Crystal & Symmetry & Functional & Result & expt. \\
\hline
calcium mercury oxide (CaHg$_3$O$_2$) & C2/m, No. 12 & r²SCAN & atomic volume 19.1 Å3/atom & - \\
CsCa$_3$SiAs & P4/nmm, No. 129 & r²SCAN & atomic volume 33.1 Å3/atom & - \\
gallium oxide (Ga$_2$O$_3$) & P6$_3$/mmc, No. 194 & HSE & calculated band gap E$_g$ 3.94 eV & Ga2O3 (phase not stated): band gap = 4.6 eV (probably optical gap) \\
Ba$_2$CdIn intermetallic & Fm$\bar{3}$m, No. 225 & r²SCAN & E$_f$ -0.45 eV per atom & - \\